Calculated properties

Calculations on tricarbonyl(trimethylenemethane)ruthenium adsorbed on a full inhibitor layer of butylsilane (bound by SiH3(nBu) → SiC4H11* + ½ H2; 5.6 per nm²) on clean TiN(100) surface (surface cell area 1.78 nm²) with r²SCAN+rVV10 (remark: not checked against measurements; its electronic state is in doubt) yield a molecular adsorption energy (negative if bound) of -0.30 eV.

With r²SCAN+rVV10, we obtain for the reaction O-[C3H9Si]* + GaCl3 → O-GaCl2* + [C3H9Si]Cl at a full inhibitor layer of (dimethylamino)trimethylsilane (bound by SiMe3(NMe2) + H* → SiC3H9* + C2H7N; 2.5 per nm²) on amorphous HfO2 surface with an OH density of 6.7 nm⁻² (surface cell area 1.19 nm²) (remark: one patch of a glass that a learned potential made) a reacting Si-Cl distance at the transition state of 2.31 Å, a reacting Ga-O distance at the transition state of 1.87 Å, a reacting Si-O distance at the transition state of 2.28 Å and a reacting Ga-Cl distance at the transition state of 2.57 Å.

Calculations on the initial uptake of bis(ethylcyclopentadienyl)ruthenium with no inhibitor on Si0.5Ge0.5(100)-(2×1), with one H on each dimer atom versus methylated amorphous SiO2 (a model of SiOCH), with 2.8 Si-CH3 and 1.4 OH per nm² (gas-phase precursor at a pressure of 10 Pa) with transition-state theory on rev-vdW-DF2//r²SCAN+rVV10 (no better than guessing on published processes) (remark: this method missed its lab check on sticking probabilities; first steps on ideal surfaces, not a film's selectivity; one patch of a glass that a learned potential made; the slab may have a lower form; this approach missed its lab check on selectivity; uptake on SiOCH may be too high) yield a log10 of the uptake rate on H-terminated SiGe over that on SiOCH (250 °C) of 1.4 and a log10 of the uptake rate on H-terminated SiGe over that on SiOCH (350 °C) of 0.6.

With r²SCAN+rVV10, we obtain for the reaction Mo(PhEt)2 → C16H19Mo* + H* (by C-H scission; Mo(PhEt)2 = bis(ethylbenzene)molybdenum) on Co (0001), bare (surface cell area 1.47 nm²) (remark: not checked against measurements; a structure isn't fully relaxed) a reaction energy (from the separated reactants to the adsorbed products, with the surface annealed) of -2.53 eV.